| Crystal | Symmetry | Theory | Result |
|---|---|---|---|
| C<sub>26</sub>H<sub>29</sub>HgNO<sub>3</sub> | P1 | r²SCAN+rVV10 | elastic constant (C44) 5.1 GPa; elastic constant (C55) 6.2 GPa; elastic constant (C66) 9.5 GPa; elastic constant (C14) 1.3 GPa; elastic constant (C15) 0.8 GPa; elastic constant (C16) 2.0 GPa |
| Al<sub>5</sub>Ni<sub>4</sub>Ta | P4/mmm | DFT-r2SCAN | elastic constant (C11) 269 GPa; elastic constant (C12) 128 GPa; elastic constant (C13) 137 GPa; elastic constant (C33) 240 GPa; elastic constant (C44) 133 GPa; elastic constant (C66) 106 GPa |